Calculated properties

r2SCAN+rVV10 predicts that an isolated slab of 10 cation layers cleaved from bulk rutile GeO2 (P42/mnm) along the (001) plane (2×2 slab, coverage of 4 HF per 78 Å² on each face) (remark: not checked against measurements) has an effective coordination number in cation layer 1 (counted from the surface, mean of both faces) of 4.5, an effective coordination number in cation layer 2 (counted from the surface, mean of both faces) of 5.9, an effective coordination number in cation layer 3 (counted from the surface, mean of both faces) of 6.0, an effective coordination number in cation layer 4 (counted from the surface, mean of both faces) of 6.0 and an effective coordination number in cation layer 5 (counted from the surface, mean of both faces) of 6.0.
PBEsol on HSE06 geometries gives Ga substituting for Al complexed with F substituting for O in alpha-Al2O3 (charge 0, spin 1/2, about C1 symmetry, nucleus: O with 3 Al at 1.82 to 1.94 Å and 1 Ga at 2.21 Å, 2.21 Å from the atom with the most spin) (remark: this charge is never the stable one) an isotropic ¹⁷O hyperfine coupling a of -56.4 MHz, an axial ¹⁷O hyperfine coupling b (A∥ = a + 2b) of -8.25 MHz, a quadrupole coupling eQVzz/h of ¹⁷O of 2.24 MHz and a net spin on the atom (in its Voronoi cell) of 0.058 electrons.
rev-vdW-DF2 gives the RhCl(CO)2* → Rh(CO)2* + Cl* step on RhSi(011) with Si termination, MnP prototype, axes b < a < c, and 7.6 I per nm² preadsorbed (1.58 nm² of surface per periodic cell) (remark: this method missed its lab check on clean surfaces' barriers; the saddle is mainly another motion than the bond's breaking; it binds differently on the clean surface) an energy of the transition state less that on the clean surface, both relative to the gas of 3.12 eV.
r2SCAN gives a Zn atom (neighbours O at 1.93, 2.05 and 2.31 Å; H at 1.60 Å; nearest metal Ga at 2.83 Å; 1.6 Å from the defect) at interstitial H (charge -1; as H on metal; nearest metals Zn at 1.6 Å, Zn at 1.8 Å, Zn at 2.9 Å, In at 3.3 Å and Ga at 3.5 Å) in In-Ga-Zn oxide (amorphous, 1:2:1 metal atomic ratio) (remark: not checked against measurements; a learned potential made the glass; usually not the lowest form at this charge; includes a lasting rearrangement of the glass; without the cell's charged background, about 0.2 eV higher per unit of positive charge; with the core hole its sign may differ) an initial-state Zn 1s binding-energy shift (relative to its element's mean in the defect-free film) of 0.62 eV and an initial-state Zn 1s binding-energy shift (relative to the same atom without the defect) of 0.21 eV.
optB88-vdW on rev-vdW-DF2 geometries predicts that an ordered monolayer of the thiol C6H5F9S (R-SH → RS* + ½ H2, R = 1H,1H,2H,2H-perfluorohexyl) on bare (110) surface of RuAl (surface density 2.28 molecules per nm², 2 in each cell) (remark: this kind of calculation missed its lab check; r2SCAN+rVV10's magnetism here may be an artefact; such changes were mostly too negative; noisy by about 0.05 eV) has a change in work function on coating of 0.00 eV.
transition-state theory on HSE06-D3(BJ)//r2SCAN+rVV10 predicts that the reaction O-H* + SiMe4 → O-SiMe3* + CH4 (first ligand exchange) on amorphous SiO2 surface with 4.1 OH groups per square nanometer (calculated in a cell of 1.45 square nanometers) (remark: r2SCAN+rVV10 missed its lab check on barriers; one patch of a glass that a learned potential made; the reference surface relaxed to a lower form) has a log10 of the rate of crossing the barrier in s⁻¹ (from the gas at 1 Torr, per free site, 100 °C) of -12.4, a log10 of the rate of crossing the barrier in s⁻¹ (from the gas at 1 Torr, per free site, 200 °C) of -9.4, a log10 of the rate of crossing the barrier in s⁻¹ (from the gas at 1 Torr, per free site, 300 °C) of -7.4, a log10 of the rate of crossing the barrier in s⁻¹ (from the gas at 1 Torr, per free site, 400 °C) of -6.0, a log10 of the rate constant of crossing the barrier in s⁻¹ (from the adsorbed state, 100 °C) of -9.5 and a log10 of the rate constant of crossing the barrier in s⁻¹ (from the adsorbed state, 200 °C) of -4.7.
HSE06 on r2SCAN geometries predicts that a Ga atom (bonded to 4 O; 3.80 Å from the defect) at an O vacancy holding one H (charge +1; as H on metal; the missing O was bonded to 1 In and 2 Ga; nearest metals Ga at 1.7 Å, In at 2.0 Å, Ga at 2.6 Å, Ga at 3.3 Å and In at 3.4 Å) in amorphous In-Ga-O with In:Ga = 1:2 (remark: such values missed their lab check; a learned potential made the glass) has a quadrupole coupling C_Q of ⁷¹Ga of 9.8 MHz.
ωB97M-V/C-PCM//B3LYP-D4 gives HF2⁻-mediated Si–O bond scission in the SiO2 model cluster SiF3-OSiH3 in water (with 2 extra explicit water molecules and 1 M etchant, via an associative route) (remark: this method missed its lab check; no saddle was found, so a constrained structure stands in for it) a Gibbs energy of the first transition state relative to the separated reactants (Si-F forms, 25 °C) of 30.7 kJ/mol.
r2SCAN + T-matrix and Boltzmann transport predicts that Fe at an interstitial site in ZnO (charge state +2, 4 unpaired electrons, free-carrier scattering neglected, defect concentration 1 × 10²⁰ cm⁻³) (remark: this method missed its lab check on dopants that give free carriers; the defect's scattering is probably a little low; leaves out scattering by the defect's spin or reorientation) has a mean phonon-defect scattering rate from the force-constant change alone (1.5 THz) of 11 ns⁻¹, a mean phonon-defect scattering rate from the force-constant change alone (2 THz) of 62 ns⁻¹, a mean phonon-defect scattering rate from the force-constant change alone (3 THz) of 93 ns⁻¹ and a mean phonon-defect scattering rate from the force-constant change alone (4 THz) of 99 ns⁻¹.
rev-vdW-DF2//r2SCAN+rVV10 predicts that the reaction AlCl3 → AlCl2* + Cl* (dissociative adsorption) on bare TiO2 anatase (101) (calculated in a cell of 1.16 square nanometers) (remark: r2SCAN+rVV10 missed its lab check on barriers) has an activation barrier (from the adsorbed state) of 0.94 eV, a transition-state energy (relative to the separated reactants) of -1.48 eV and a reverse barrier of 0.80 eV.
ωB97M-V/SMD//B3LYP-D4 gives the reaction of HF with Sn(OH)3–OSn(OH)3 (model compound for SnO2) that cleaves the Sn–O linkage in aqueous solution (explicit solvation by 4 further H2O, 1 mol dm⁻³ etchant, mechanism in which the metal first coordinates the new ligand) (remark: this method missed its lab check; includes the metal's uptake of water; the metal may hold too few waters; forms with a further bridge, which can be much lower, were left out) a Gibbs energy of the product complex relative to the separated reactants (25 °C) of -110.7 kJ/mol.
HSE06-D3//r2SCAN+rVV10 predicts that SiH3(NMe2) adsorbed on bare 4H-SiC(11-20) (coverage 0.93 per nm², reacted: split into SiC2H8N (on C and Si) and H (on Si), 1 Si-H bond opened) (remark: the same calculation in r2SCAN+rVV10 missed its lab check; other products may be lower) has a reactive adsorption energy from the gas (negative if exothermic) of -4.73 eV.
PBEsol on rescaled r2SCAN geometries predicts that B at an interstitial site in CoSi2 (space group Fm-3m) (most stable, B-for-Co kick-out, B surrounded by 8 Si, host Co relaxed off lattice sites, μ_B from B2H6 with loss of H2) (remark: not checked against measurements; the lowest interstitial has a host atom off its site, which may take a high barrier to reach; in the undisturbed crystal it would dissolve less, bind to vacancies much more strongly and perhaps move faster) has a solution energy (without zero-point energy) of 0.75 eV and a solution energy (with zero-point energy from r2SCAN) of 0.39 eV.
PBEsol on rescaled r2SCAN geometries gives a freestanding [100]-oriented nanowire, 0.48 nm in diameter, of OsAl (space group Pm-3m) (Al2Os2 per period, 4 atoms in total) a density of states at the Fermi level of 1.42 states/(eV atom).
RPBE on rescaled rev-vdW-DF2 geometries predicts that S-doped Mo(111) (one substitutional dopant, site 5.2 Å below the surface) (remark: the same calculation in rev-vdW-DF2 missed its lab check on pure metals) has a substitution energy (S taken from gaseous H2S minus H2, Mo returned to solid Mo) of 1.97 eV.
r2SCAN predicts that an O self-interstitial complexed with Al substituting for Y in cubic Y2O3 (charge -2, C1 symmetry, local vibrational mode: the 5th highest of 5) (remark: may lie within the host's longitudinal optical band) has a share of the mode's kinetic energy (on the defect's O) of 0.24, a share of the mode's kinetic energy (on an O 2.55 Å from the defect's O, the higher in share of 2 such) of 0.13, a share of the mode's kinetic energy (on an O 2.62 Å from the defect's O) of 0.12, a share of the mode's kinetic energy (on an O 2.55 Å from the defect's O, the lower in share of 2 such) of 0.10, a share of the mode's kinetic energy (on an O 1.83 Å from the defect's Al) of 0.09 and an angle of the motion from a ⟨110⟩ direction (for the defect's O) of 12 degrees.
ωB97M-V/SMD//B3LYP-D4 gives F⁻-induced Zr–O bond scission in the ZrO2 model cluster Zr(OH)3-OZr(OH)3 in water (explicit solvation by 6 further H2O, 1 mol dm⁻³ etchant, mechanism in which the metal first coordinates the new ligand) (remark: this method missed its lab check; includes the metal's uptake of water; the metal may hold too few waters; forms with a further bridge, which can be much lower, were left out) a Gibbs energy of the reactant complex relative to the separated reactants (25 °C) of -93.2 kJ/mol, a Gibbs energy of the first transition state relative to the separated reactants (Zr-F forms, 25 °C) of -57.9 kJ/mol, a Gibbs energy of the intermediate relative to the separated reactants (with the bond whole and a new group other than water on the metal, 25 °C) of -128.6 kJ/mol, a Gibbs energy of the second transition state relative to the separated reactants (Zr-O breaks, 25 °C) of -74.5 kJ/mol and a Gibbs energy of the product complex relative to the separated reactants (25 °C) of -110.3 kJ/mol.
HSE06 on r2SCAN+rVV10 geometries gives the α-PbO2 form of TiO2 co-doped on the Ti sublattice with 1 Y and 1 V per 16 formula units (relaxed to zero stress, lowest-energy configuration sampled) (remark: the same calculation in r2SCAN+rVV10 missed its lab check; the rutile cell can't hold a distortion that may lower it; these methods wrongly put other TiO2 phases below rutile; the α-PbO2-type cell's phonons weren't tested) an energy relative to the rutile phase of -23.9 meV per formula unit.
r2SCAN+rVV10 gives HBr/β-Si3N4(0001) with 6.0 Cl nm⁻² and 6.0 NH nm⁻² (undissociated, 0.67 molecules/nm²) a net Bader charge on the adsorbate of -0.01 e and a vacuum level shift on adsorption of 0.18 eV.
r2SCAN+rVV10 gives the band of the up-and-down vibration of H bonded to three Rh (mixed with the in-plane vibration of H bonded to three Rh; 3 modes per cell) at the reacting site before the step SiH3* → SiH2* + H* (earlier: SiH4 dissociates at its bond to H) on clean (111) surface of rhodium (cell covering 1.0 square nanometres) (remark: such values missed their lab check in r2SCAN+rVV10; two H had left the Si atom beforehand, which the equation doesn't show) a harmonic wavenumber of the band's lowest mode of 1221 cm-1 and a harmonic wavenumber of the band's highest mode of 1249 cm-1.
HSE06 on r2SCAN geometries gives an O atom (bonded to 2 In and 2 Zn; 3.25 Å from the defect) at an O vacancy (charge +2; the missing O was bonded to 1 In and 2 Zn; nearest metals Zn at 2.0 Å, In at 2.1 Å, Zn at 2.4 Å, Zn at 3.4 Å and Zn at 3.4 Å) in amorphous In-Zn oxide (In:Zn = 1:1) (remark: such values missed their lab check; a learned potential made the glass; includes a lasting rearrangement of the glass) a quadrupole coupling C_Q of ¹⁷O of 0.74 MHz.
TASK on r2SCAN geometries predicts that cubic In2O3 (Ia-3) doped with 1.9×10²¹ cm⁻³ Se (4.17% of the O sites) (regularly spaced neutral dopants, constrained to the pristine r2SCAN cell, no SO coupling) (remark: not checked against measurements) has a computed mean energy of the Se p level in the gap (above the valence band edge) of 0.52 eV, a computed bottom of the Se p level in the gap (above the valence band edge) of 0.14 eV, a computed top of the Se p level in the gap (above the valence band edge) of 0.83 eV, a filling of the Se p level in the gap of 100 % and a share on Se of the Se p level in the gap of 28 %.
PBEsol ΔSCF on r2SCAN+rVV10 geometries gives a surface Hf atom (bonded to 6 O, and to O of the adsorbate; 1.1 Å below the adsorbate-free surface's top heavy atom) beside the adsorbed product of the step O-HfCl3* + H2O → O-HfCl2(OH)* + HCl (earlier: HfCl4 binds at O-H and loses Cl as HCl) on hydroxyl-covered monoclinic HfO2(001) with a bridging OH density of 7.6 × 10¹⁴ cm⁻² (adsorbed at a surface density of 0.95 × 10¹⁴ per cm²) (remark: its lab check passed, but had no case like this; its calibration, in a metal, may not carry over; the product may have lower forms; less sure for a transition metal in a compound) a core-level Hf 4f7/2 binding energy (from the vacuum level of the adsorbate-free surface, calibrated to one measured line) of 21.23 eV.
harmonic transition-state theory on optB88-vdW//rev-vdW-DF2 gives the reaction Hf(NH3)CpCl3* → Hf(NH2)CpCl3* + H* on Hf/N-terminated HfN(100) (remark: the same calculation in rev-vdW-DF2 missed its lab check on barriers; an adsorbate's ring lies on the surface, and has nearly left its metal; the barrier may be far too high, as the path may not begin at the reactant's lowest pose) a log10 of the forward rate constant in s⁻¹ (200 °C) of -8.1, a log10 of the forward rate constant in s⁻¹ (300 °C) of -4.5 and a log10 of the forward rate constant in s⁻¹ (400 °C) of -2.1.